Computed values

Within r2SCAN+U+rVV10, the (100) facet of monoclinic Cu2O (red copper oxide) (space group #12) is found to have a specific surface energy of 1.00 J m⁻². The (02-21) facet of rhombohedral MoPb12NaS14 (space group #148) was studied in r2SCAN+rVV10, where its specific surface energy equals 0.49 J m⁻². The (118) facet of tetragonal GaNi3Mn2 (space group #139) was studied in r2SCAN, where its specific surface energy equals 1.91 J m⁻². Within r2SCAN+rVV10, the (230) facet of wurtz-stannite CdAg2GeS4 (remark: perhaps lowered by a distortion) is found to have a specific surface energy of 0.43 J m⁻². Within r2SCAN+rVV10, the (0001) facet of hexagonal BN (boron nitride) (space group #190) is found to have a specific surface energy of 0.18 J m⁻². The (210) surface of Hf2TiGe2 (space group P4/mbm) was studied in r2SCAN, where its specific surface energy equals 2.09 J m⁻². Within r2SCAN, the (110) facet of monoclinic Fe7MoAs16 (space group #10) is found to have a specific surface energy of 1.31 J m⁻². Within r2SCAN, the (111) facet of tetragonal W7Ca8TeO32 (space group #81) is found to have a specific surface energy of 0.71 J m⁻².